According to HSE06, MgTlInZnF6 (F-43m) has an energy of mixing from MgTl2ZnF6 and MgIn2ZnF6 in the Fm-3m structure of -0.079 meV/atom.